As4SO7 (space group P-1, triclinic) by r²SCAN+D3(BJ) → electron band mass 1.12 m_0
B7As3Sb4 (space group R3, rhombohedral), under biaxial strain of -3.6% in the (0001) plane by DFT (r2SCAN) → electron band mass 0.33 m_0
cesium tin oxide Cs4SnO4 (space group C2/m, monoclinic) by DFT-PBEsol → electron band mass 0.41 m_0
BaAlBO3F2 (space group P63/m, hexagonal), P = 12 GPa by DFT (r2SCAN) → electron band mass 0.94 m_0
MgLa2SiSe6 (space group R-3, rhombohedral) by DFT (r2SCAN) → electron band mass 0.57 m_0
strontium magnesium selenide Sr2MgSe3 (space group P-3m1, trigonal) by WC → electron band mass 0.40 m_0
Al6Se5S (space group P3m1, trigonal), under biaxial strain of +3% in the (0001) plane by EV93 → electron band mass 0.53 m_0
sodium lutetium telluride NaLuTe2 (space group R-3m, rhombohedral) by rSCAN → electron band mass 0.44 m_0
gallium vanadate (GaVO4) (space group C2/m, monoclinic), constrained to the GaNbO4 lattice by OFR2 (remark: doubtful) → electron band mass 2.59 m_0
magnesium zinc sulfide Mg2Zn3S5 (space group Imm2, orthorhombic), +1% strain along [010], no Poisson relaxation by DFT-PBEsol → electron band mass 0.20 m_0
barium strontium iron oxide Ba3SrFe2O9 (space group P-3m1, trigonal) by WC (remark: doubtful) → electron band mass 2.59 m_0
scandium yttrium gallium nitride Sc3YGaN5 (space group Imm2, orthorhombic) by DFT (r2SCAN) (remark: doubtful) → electron band mass 0.31 m_0